Simulation summary

PBEsol ΔSCF on r2SCAN geometries predicts that a pair made of In at the Ga position and Sn at the Ga position (In_Ga–Sn_Ga) in monoclinic gallium oxide (charge +1, on the Ga site with 6 O at 1.94 to 2.07 Å, atom: In with 6 O at 2.06 to 2.23 Å, part of the defect) (remark: such values missed their lab check, which had only other elements) has a core-level In 3d binding-energy shift (relative to In on Ga's site at charge 0) of 0.45 eV.

ωB97M-V with measured sublimation enthalpies gives the reaction Rh(acac)(cod)(g) + 3/4 (CH3)3CNH2(g) → Rh(s) + 15/4 CH3CHCH2(g) + 2 CH2CO(g) + 3/4 HCN(g) (acac: acetylacetonate, cod: 1,5-cyclooctadiene) (remark: this method missed its lab check) a reaction enthalpy at 298 K of 4.19 eV.

G0W0@ωB97X-D3(BJ)//ωB97X-D3(BJ) gives gaseous GeCl2(OMe2) (name: dichloro(dimethyl ether)germanium) a binding energy of occupied level 1 (counted from the highest, with levels of like energy grouped) of 9.5 eV, a binding energy of occupied level 2 (counted from the highest, with levels of like energy grouped) of 10.7 eV, a binding energy of occupied level 3 (counted from the highest, with levels of like energy grouped) of 11.1 eV, a binding energy of occupied level 4 (counted from the highest, with levels of like energy grouped) of 11.4 eV, a binding energy of occupied level 5 (counted from the highest, with levels of like energy grouped) of 11.9 eV and a binding energy of occupied level 6 (counted from the highest, with levels of like energy grouped) of 12.0 eV.

r2SCAN+rVV10 on rev-vdW-DF2 geometries gives an ordered monolayer of C6H6O (R-OH → RO* + ½ H2, R = phenyl) on bare Ni(111) (3.85 molecules per nm², 2 per cell) (remark: not checked against measurements) a work function of the uncoated surface of 5.01 eV.

DD-PBE0 on HSE06 geometries gives a pair made of Sc at the Al position and Zr at the Al position (Sc_Al–Zr_Al) in 2H-aluminum nitride (charge 0, spin 1/2, about C1 symmetry, nucleus: Al with 4 N at 1.86 to 1.91 Å, 3.08 Å from the atom with the most spin) a quadrupole coupling eQVzz/h of ²⁷Al of 3.39 MHz and a net spin on the atom (in its Voronoi cell) of 0.071 electrons.

transition-state theory on HSE06-D3(BJ)//r2SCAN+rVV10 predicts that the reaction AsH2* + H* → AsH* + H2(g) (elimination from an adsorbed fragment; the group's H leaves with the other site's H) at two bonded surface atoms (Ge-AsH2 and Ge-H) on H/Ge(110) surface, H-covered everywhere but the reaction site (A = 1.36 nm² per surface cell) (remark: not checked against measurements) has a log10 of the rate constant of crossing the barrier in s⁻¹ (300 °C) of -1.8, a log10 of the rate constant of crossing the barrier in s⁻¹ (400 °C) of 0.6 and a log10 of the rate constant of crossing the barrier in s⁻¹ (500 °C) of 2.3.

DFT-HSE06 predicts that C_O with an additional H near the a-SiO2/a-InGaZnO4 interface, model 2 (within non-crystalline InGaZnO4, 3.7 Å from interface no. 1) (remark: one site in one model; one charge is only metastable; the glass itself may hold the carrier; the passivant doesn't stay bonded at the defect; includes a wider rearrangement of the stack; an unsure charge correction; its depth differs with its charge; this method missed its lab check) has a transition level above valence band of amorphous InGaZnO4 (+7/+5) of 2.99 eV, a transition level above valence band of amorphous InGaZnO4 (+7/-1) of 2.63 eV and a transition level above valence band of amorphous InGaZnO4 (+5/+3) of 2.67 eV.

a collision-limit estimate on ωB97M(2)//PBE0-D3(BJ) predicts that the gas-phase reaction AlMeCl2(py) → AlMeCl2 + pyridine (py: pyridine) (remark: not checked against measurements) has a log10 of an upper bound on the high-pressure rate constant in s⁻¹ (200 °C) of 2.8, a log10 of an upper bound on the high-pressure rate constant in s⁻¹ (300 °C) of 5.6 and a log10 of an upper bound on the high-pressure rate constant in s⁻¹ (400 °C) of 7.6.

HSE06 on r2SCAN geometries gives a Ga atom (bonded to 5 O; to 4 O without the defect; 3.41 Å from the defect) at interstitial H (charge -1; as a hydroxyl; nearest metals Zn at 2.4 Å, Ga at 2.5 Å, Ga at 2.5 Å, Ga at 2.6 Å and Zn at 3.3 Å) in amorphous In-Ga-Zn oxide (In:Ga:Zn = 2:1:3) (remark: such values missed their lab check; a learned potential made the glass; metals trap two of the electrons, and in HSE06 such forms are almost never as stable as charge +1; includes a lasting rearrangement of the glass) a quadrupole coupling C_Q of ⁷¹Ga of 16.4 MHz.

r2SCAN+rVV10 predicts that the reaction Si-C + CH3OH → Si-OCH3 + H-C of one molecule with one Si-C bond in amorphous SiBCN with 8% H (modelled as Si28B24N54C8H10) (at one 1.82 Å bond picked for a low transition state, with the attacked Si bonded to 3 N and 1 C, and the leaving C to 1 B and 2 Si at angles of 106° and 133° to the bond, at the transition state) (remark: the glass is a bond-switching model; other bonds change too; the attacked bond doesn't fully break) has a Bader charge of the attacked Si of 3.06 e, a Bader charge of the leaving C of -2.44 e, a Bader charge of the molecule's O of -1.22 e and a Bader charge of the transferred H of 0.43 e.

DFT-r2SCAN predicts that an In atom (bonded to 5 O; to 6 O without the defect; 3.80 Å from the defect) at interstitial H (charge -1; as H on metal; nearest metals Zn at 1.7 Å, Zn at 1.8 Å, In at 2.9 Å, Zn at 3.0 Å and Zn at 3.2 Å) in a-InZnO (In:Zn = 1:2) (remark: such values missed their lab check, which had only other elements; a learned potential made the glass; usually not the lowest form at this charge) has a quadrupole coupling C_Q of ¹¹⁵In of 139 MHz and a field-gradient asymmetry η of 0.78.

G0W0@ωB97X-D3(BJ)//ωB97X-D3(BJ) gives gaseous Cu(dmap)2 (name: bis(1-dimethylamino-2-propoxo)copper) (remark: not checked against measurements) a binding energy of occupied level 13 (counted from the highest, with levels of like energy grouped) of 10.9 eV, a binding energy of occupied level 14 (counted from the highest, with levels of like energy grouped) of 11.1 eV, a binding energy of occupied level 15 (counted from the highest, with levels of like energy grouped) of 11.3 eV, a binding energy of occupied level 16 (counted from the highest, with levels of like energy grouped) of 11.4 eV, a binding energy of occupied level 17 (counted from the highest, with levels of like energy grouped) of 11.8 eV and a binding energy of occupied level 18 (counted from the highest, with levels of like energy grouped) of 11.9 eV.

DFT-r2SCAN predicts that Se in place of Cu at a Σ5 symmetric tilt grain boundary in FCC Cu (boundary plane (210), tilt axis [001]) (1 Se/(0.14 nm² GB), tension ⊥ GB, T = 0 K, fixed lateral cell, 30-site bicrystal, min. width 3.6 Å, GB–GB distance 12 Å, ε vs. clean bicrystal length, tension > 0) has a normal stress (at 0% strain) of -8.1 GPa, a normal stress (at 3% strain) of -3.0 GPa, a normal stress (at 6% strain) of 2.1 GPa and a normal stress (at 9% strain) of 6.1 GPa.

HSE06 on r2SCAN geometries predicts that a single interstitial Fe atom in a-Al2O3 (averaged over the lowest-energy site in each cell) (remark: not checked against measurements; a learned potential made the glass) has a transition level above valence band (+3/+2) of 1.22 eV, a transition level above valence band (+2/+1) of 4.18 eV and a transition level above valence band (+1/-1) of 4.60 eV.

PBEsol ΔSCF on r2SCAN+rVV10 geometries predicts that a surface O atom (bonded to Zn, and to Si of the adsorbate; 0.6 Å above the adsorbate-free surface's top heavy atom) beside the adsorbed product of the step SiCl3* → SiCl2* + Cl* (earlier: Si2Cl6 dissociates at its bond to SiCl3; SiCl3 = trichlorosilyl) on bare wurtzite ZnO(10-10) (coverage 0.75 per nm²) (remark: its lab check passed, but had no case like this; the product may have lower forms) has a core-level O 1s binding energy (from the vacuum level of the adsorbate-free surface, calibrated to one measured line) of 535.96 eV and a core-level O 1s binding-energy shift (relative to the substrate's own line) of 0.35 eV.

transition-state theory on RPBE//r2SCAN+rVV10 predicts that the reaction O-GeCl3* + H2O → O-GeCl2(OH)* + HCl (co-reactant's ligand exchange; following O-H* + GeCl4 → O-GeCl3* + HCl; the grafted Ge is bonded to one O of the surface) on (101)-oriented alpha-cristobalite SiO2 with a silanol number of 4.9 OH/nm2 (all single silanols) (in-plane supercell area of 1.63 nm²) (remark: r2SCAN+rVV10 missed its lab check on barriers) has a log10 of the rate of crossing the barrier in s⁻¹ (from the gas at 1 Torr, per free site, 100 °C) of -9.5, a log10 of the rate of crossing the barrier in s⁻¹ (from the gas at 1 Torr, per free site, 200 °C) of -7.5, a log10 of the rate of crossing the barrier in s⁻¹ (from the gas at 1 Torr, per free site, 300 °C) of -6.2, a log10 of the rate of crossing the barrier in s⁻¹ (from the gas at 1 Torr, per free site, 400 °C) of -5.2, a log10 of the rate constant of crossing the barrier in s⁻¹ (from the adsorbed state, 100 °C) of -3.1 and a log10 of the rate constant of crossing the barrier in s⁻¹ (from the adsorbed state, 200 °C) of -0.2.

LAK on r2SCAN geometries gives Si3Ge (space group P-4m2) in which Al replaces 0.521% of the Si atoms (1.9×10²⁰ cm⁻³) (ordered alloy, periodic neutral dopants, 2Si+2Ge neighbor site, undoped r2SCAN lattice parameters, site sym. mm2, w/o SOC) (remark: the same calculation in HSE06 missed its lab check; another form is close in energy, and other methods may prefer it) an optical effective mass along c (undoped host with as many holes in rigid bands) of 0.326 m_e and an optical effective mass perpendicular to c (undoped host with as many holes in rigid bands) of 0.330 m_e.

RPBE on r2SCAN geometries predicts that Cu-site Zr in amorphous Cu50Ta50 (site average) (remark: the same calculation in r2SCAN missed its lab check; a learned potential made the glass; only 1 site gave a value; sites were chosen for an easy hop of the host's atom) has an activation energy of the vacancy hop relative to Cu's own (barrier difference less binding) of -0.60 eV.

PBEsol ΔSCF on r2SCAN geometries gives a pair made of F at the O position and interstitial H (F_O–H_i) in α-tin monoxide (charge 0, atom: O with 4 Sn at 2.20 to 2.30 Å and 1 F at 2.80 Å, 2.6 Å from the defect) (remark: such values missed their lab check) a core-level O 1s binding-energy shift (relative to the perfect crystal) of 0.00 eV.

DFT (LDA) predicts that monoclinic (P21/c) Hf0.25Zr0.75O2 with Y on 12.5% of the cation sites and compensating vacancies on 3.12% of the O sites (stress-free, one quasi-random Zr21Hf7Y4O62 cell) (remark: not checked against measurements; a more distorted form of the stress-free polar phase is lower) has an energy relative to the polar Pca21 phase of -32.6 meV per formula unit.

DFT-r2SCAN gives an O atom (bonded to 1 Ga and 3 Zn; 3.32 Å from the defect) at interstitial H (charge +1; as a hydroxyl; nearest metals Ga at 2.4 Å, Zn at 2.4 Å, Zn at 2.5 Å, Ga at 2.6 Å and Zn at 2.7 Å) in a-GaZnO (Ga:Zn = 1:5) (remark: such values missed their lab check; a learned potential made the glass) a quadrupole coupling C_Q of ¹⁷O of 3.77 MHz and a field-gradient asymmetry η of 0.27.

PBE0-D3(BJ)/SMD//B3LYP-D4 gives the Si-N cleavage reaction in the SiN_x wet etch by aqueous HF (model cluster SiF3-NHSiH3) (6 additional explicit water molecules, 1 M etchant, associative mechanism) (remark: this method missed its lab check) a Gibbs energy of the third intermediate relative to the separated reactants (adduct, 25 °C) of -44.4 kJ/mol, a Gibbs energy of the fourth transition state relative to the separated reactants (Si-N breaks and H transfer, 25 °C) of -8.3 kJ/mol and a Gibbs energy of the product complex relative to the separated reactants (25 °C) of -48.6 kJ/mol.

DFT-r2SCAN predicts that S at the O position (S_O) in m-hafnium oxide (charge state +4, at the O site coordinated by 3 Hf at 2.04–2.14 Å) (remark: such values missed their lab check; metastable, as the same atoms form a lower defect) has an initial-state O 1s binding-energy shift from the perfect crystal (one atom 2.1 Å from the defect's centre) of 2.97 eV, an initial-state O 1s binding-energy shift from the perfect crystal (one atom 2.3 Å from the defect's centre) of 1.35 eV, an initial-state O 1s binding-energy shift from the perfect crystal (one atom 2.5 Å from the defect's centre) of 1.21 eV, an initial-state O 1s binding-energy shift from the perfect crystal (one atom 2.6 Å from the defect's centre) of 3.24 eV, an initial-state O 1s binding-energy shift from the perfect crystal (one atom 2.7 Å from the defect's centre) of 1.20 eV and an initial-state O 1s binding-energy shift from the perfect crystal (one atom 2.8 Å from the defect's centre, the lower in value of 2 sorts there) of 0.67 eV.

B3LYP-D4/C-PCM with no outer waters gives aqueous [Zr(P2O7)(H2O)6] (square antiprismatic, singlet, ligand bound by 2 phosphoryl O; ligand, in any protonation state: pyrophosphate) a O-H bond length of the most positive H of 0.971 Å, a zero-point energy of 475.9 kJ/mol and a coordination number of Zr of 8.